Compound & Symmetry & Case & Theory & Remark & Result \\
\hline
BaGe3TeSe3 & Cm & - & PET-OMat-S (machine-learned potential) & - & V/N 29.3 A^3/atom \\
ReO3-type scandium fluoride & - & Sn_{Sc} defect, 1 of 8 replaced & B1WC & - & computed maximum bandgap in the neighbourhood of the Fermi energy 4.298 eV; computed energy gap between occupied and unoccupied states 0.929 eV; total magnetization of the cell 0.999 Bohr magnetons; largest local spin magnetic moment μ_spin 0.483 Bohr magnetons \\
Q-phase sodium niobate & - & V_{O}⁰ defect (site 1 of 4), 40 atoms per supercell, pure elements as reference & GGA-PBEsol & doubtful: a label or description may not fit the structure that was computed & formation energy E_f 5.12 eV \\
Cd3Zn2SeTe4 & I-4m2 & (100) surface, 4.4 Å film & LDA & doubtful: it includes the strain energy of another functional's geometry & surface energy σ 0.36 J/m^2 \\
aluminum tetraoxycarbide & Cmc21 & Nb_{Al} defect (site 3 of 3), dopant: Nb, 6.25% & GGA-PBEsol & - & computed maximum bandgap in the neighbourhood of the Fermi energy 2.154 eV; computed energy gap between occupied and unoccupied states 0.394 eV \\
Mg4Pd5Cu intermetallic & P4/mmm & - & MACE-MPA-0 (machine-learned potential) & doubtful: the cell is unstable against strain in DFT & compression modulus 97 GPa \\
NaCl-type neodymium phosphide & - & Sc_{Nd} defect, 1 of 16 replaced & SevenNet-l3i5 (machine-learned potential) & - & substitution energy E_sub 0.61 eV \\
calcium tantalum carbide Ca2Ta25C27 & I4/mmm & pair arrangement: intermediate & GGA-PBEsol & - & D(E) averaged from about 0.4 eV below to about 0.4 eV above E_F 0.297 states/eV per atom \\
ScAg3Zn2 intermetallic & P63/mmc & Zr_{Sc} defect, 1 of 6 replaced & PET-MAD-S 1.6 (machine-learned potential) & - & substitution energy E_sub 0.49 eV \\
VCo3Ni4 intermetallic & I4/mmm & (100) facet, 3.4 Å thick film & MACE-MPA-0 (machine-learned potential) & - & surface energy σ 2.39 J/m^2 \\
Zr5Ti4Ir4 intermetallic & I4/m & (101) facet, 4.0 Å thick film & GGA-PBEsol & - & workfunction 3.28 eV \\
KRbMnF5 & Pmmm & - & GGA-PBEsol & - & V/N 17.8 A^3/atom \\
V2O5 & P21/c & - & rVV10 & doubtful & hole effective mass m_h* harmonically averaged over directions 4.886 m₀ \\
Mo2Ru3Ni & P-6m2 & (11-20) surface, 8.2 Å film & LDA & doubtful: it includes the strain energy of another functional's geometry & surface energy σ 3.19 J/m^2 \\
TiNiSi-type MnCoGe & - & (010) facet, 3.7 Å thick film & HSEsol & - & workfunction 4.11 eV \\
Al2NP & Cm & - & MACE-MPA-0+D3(BJ) (machine-learned potential) & - & G_H 56.90 GPa; Hill Young's modulus E_H 149.5 GPa; Poisson's ratio (Hill) 0.314; empirical-model Hv 8.592 GPa; polycrystalline longitudinal sound velocity 8.595 km s⁻¹; S-wave velocity of the polycrystalline material 4.475 km s⁻¹ \\
Hf3Zr2Se6Te4 & P3m1 & vanadium-on-Zr substitution (site 1 of 2), 1 of 6 replaced & r²SCAN & - & D(E) averaged from about 0.4 eV below to about 0.4 eV above E_F 0.207 states/eV per atom; spin polarization around the Fermi energy 27.63 %; total magnetization of the cell 1.709 Bohr magnetons; largest local spin magnetic moment μ_spin 1.916 Bohr magnetons \\
lanthanum lutetium scandium oxide La2LuScO6 & P3m1 & - & r²SCAN & doubtful & hole effective mass m_h* harmonically averaged over directions 2.336 m₀ \\
AuSbS2 & P-1 & Hf substituting for Sb, 1 in 8 & HSE & doubtful: it includes the strain energy of another functional's geometry & substitution energy E_sub -2.15 eV \\
Ba4FeCuO4F4 & Cmmm & - & r²SCAN & doubtful & spin polarization around the Fermi energy 66.05 % \\
Zr3Mn2Au & P4/mmm & (110) surface, 8.9 Å film & r²SCAN & - & computed band gap 0.00 eV \\
BiSb2GaSe6 & - & V_{Sb}⁰ defect (5-fold site) in a sheet, supercell size: 20 atoms & HSE & doubtful & electron affinity 5.20 eV \\
Cu2HgSiS4 & Pmn21 & Nb_{Si} defect, 1 of 4 replaced & r²SCAN & doubtful: two programs disagree under PBEsol & total magnetization of the cell 1 Bohr magnetons; largest local spin magnetic moment μ_spin 0.518 Bohr magnetons \\
YClBr2 & C2/m & - & r2SCAN+D3(BJ) & - & lattice constant a 7.131 Å; lattice parameter b 11.96 Å; c-axis length 6.747 Å \\